First-principles data

V3C (space group Pmmn) | PET-OMat-S (machine-learned potential) | shear modulus (Hill average) 87.31 GPa | Young's modulus (Hill average) 228.1 GPa | Poisson's ratio (Hill average) 0.306 | longitudinal speed of sound in a polycrystal 7.321 km/s | transverse speed of sound in a polycrystal 3.869 km/s | elastic Debye temperature 566.7 K
titanium monosilicide (space group Cmmm), (100) surface plane, slab thickness = 16.2 Å | HSEsol | calculated band gap 0.0 eV; vs experiment: bulk TiSi (Pnma): band gap = 0 eV (metallic, no gap)
Ru3PtGa4 (space group R-3m) | SevenNet-l3i5 (machine-learned potential) | bulk modulus 195 GPa
Nb2MoZn (space group P4/mmm), Hf substituting for Nb, 1 in 16 | r2SCAN meta-GGA | density of states within about 0.4 eV of the Fermi level 0.529 states/eV per atom
MgPbSnSe3 (space group P3m1) | PET-OMAD-S (machine-learned potential) | lowest optical phonon at the zone centre (negative if imaginary) 53.13 cm⁻¹
MoCr (space group Fd-3m) | r2SCAN meta-GGA | energy of formation 0.2 eV/atom
Ca2Au3Zn4Sn (space group P-4m2), neutral Ca vacancy (V_{Ca}), 30 atoms per supercell, pure elements as reference | r2SCAN+rVV10 | defect formation energy 3.3 eV
SrCuTeF (space group P4/nmm), Y replacing Sr (Y_{Sr}), with 25% yttrium | DD-RSH-CAM | calculated widest gap near the Fermi level 1.454 eV | calculated gap between filled and empty levels 0.926 eV | net spin moment of the cell 1 μB | largest spin moment on one atom 0.366 μB
LaY3Zr4O14 (space group R-3m) | GGA-PBEsol | mean electron mass 0.73 m_e
InGa5P6 (space group Pm), neutral interstitial Li (Li_{i}), 24-atom supercell | r2SCAN meta-GGA | largest shift of a host atom 0.091 Å
ScTa4Fe5 (space group P4/mmm) | GGA-PBEsol (remark: without LO-TO splitting) | top optical phonon 282 cm-1
Bi2OS2, 2D sheet | WC | ionization energy 5.2 eV
In3AlAs2Sb2 (space group P3m1), (11-20) surface plane, slab thickness = 6.6 Å | PET-MAD-S 1.6 (machine-learned potential) | surface energy 0.5 J/m2
LaPtAuSi2 (space group P4/nmm), (100) surface plane, slab thickness = 12.9 Å | r2SCAN meta-GGA | mean distance to the nearest neighbour 2.613 Å | distance between the film's outermost nuclei 11.03 Å | shortest distance between two atoms 2.393 Å
Ba6NO3F2 (space group C2/m), K replacing Ba (K_{Ba}) (site 2 of 2), on 1 of 18 sublattice sites | HSE06 hybrid DFT | density of states within about 0.4 eV of the Fermi level 0.151 states/eV per atom
Sc8As4S3 (space group C2/m), W replacing Sc (W_{Sc}) (next to 2 As and 3 S), on 1 of 16 sublattice sites | DFT-LDA | density of states within about 0.4 eV of the Fermi level 0.457 states/eV per atom
Rb2RuCl4Br2 (space group I4/mmm) | AM05 | volume 29 Å³/atom
NbCoNiAl (space group F-43m), neutral Al-on-Ni antisite, 32-atom cell | GGA-PBEsol | mean outward shift of the defect site's first shell of neighbours 0.072 Å | largest shift of a host atom 0.080 Å
K2CdSiTe4 (space group I-42m) | PET-OMAD-S (machine-learned potential) | energy of formation -0.6 eV/atom
Ti6MnP2 (space group P31m), vanadium replacing Ti (12-fold site), on 1 of 18 sublattice sites | r2SCAN+rVV10+SOC (remark: doubtful: it includes the strain energy of another functional's geometry) | substitution energy 0.0 eV
SrLaAgSe3 (space group P21/m), (100) surface plane, slab thickness = 15.3 Å | PBEsol+D3(BJ) | electron affinity 4.0 eV
bandylite (H4CuBO4Cl) | PBEsol+DMFT | largest lasting moment of a d shell in the paramagnet 0.889 μB | largest instantaneous moment of a d shell 0.949 μB
Ta2CrFeRu2 (space group C2/m) | mBEEF (remark: doubtful: it includes the strain energy of another functional's geometry) | energy of mixing from Ta2CrFe3 and Ta2CrRu3 in the R-3m structure -35.02 meV/atom
Fe4Pt2Pd3 (space group C2/m), (100) surface, 16.0 Å film | HSE12s | density of states within about 0.2 eV of the Fermi level 0.307 states/eV per atom | largest spin moment on one atom 3.680 μB
Co2PdNi5 (space group R3m), Pt replacing Ni (Pt_{Ni}) (site 2 of 5), with 20% platinum | GGA-PBEsol | density of states within about 0.4 eV of the Fermi level 1.311 states/eV per atom | spin polarisation near the Fermi level -61.57 % | net spin moment of the cell 6.456 μB | largest spin moment on one atom 1.786 μB
CoPt4Zn (space group P4/mmm), (110) surface plane, slab thickness = 3.9 Å | GGA-PBEsol | density of states within about 0.2 eV of the Fermi level 1.081 states/eV per atom | spin polarisation near the Fermi level -37.53 % | largest spin moment on one atom 2.062 μB
2H-SnS2 (space group P-3m1), Cr substituting for Sn, 1 in 9 | LDA+U (remark: doubtful: the moment doesn't fit the electron count, so bands are partly filled on this k-mesh) | net spin moment of the cell 2.964 μB | largest spin moment on one atom 3.122 μB
fergusonite yttrium niobate (space group C2/c), Ca replacing Nb (Ca_{Nb}), on 1 of 8 sublattice sites | GGA-PBEsol | net spin moment of the cell 3 μB | largest spin moment on one atom 0.572 μB
Y3PdAl5 (space group P-62m), (10-10) surface plane, slab thickness = 6.0 Å | HSE06 hybrid DFT | calculated band gap 0.0 eV
antifluorite rubidium oxide (space group Fm-3m), (110) surface plane, slab thickness = 4.7 Å | HSE06 hybrid DFT | mean distance to the nearest neighbour 2.657 Å | distance between the film's outermost nuclei 2.544 Å | shortest distance between two atoms 2.657 Å
AgCu5 (space group P4/mmm) | optPBE-vdW | volume 13 Å³/atom
Cs3RbAg2Bi2 (space group Pm), neutral Ag vacancy (V_{Ag}), 32-atom supercell | r2SCAN meta-GGA | mean outward shift of the defect site's first shell of neighbours -0.004 Å | largest shift of a host atom 0.295 Å